PBE0-D3(BJ) predicts that gaseous [Ga(OH)3]2 has a shortest Ga-O distance (centre to ligand) of 1.775 Å, a longest Ga-O distance (centre to ligand) of 1.935 Å, an intrinsic atomic orbital charge on the central Ga of 1.27 e, a Bader charge on the central Ga of 1.95 e and a distance between the two central atoms of 2.923 Å.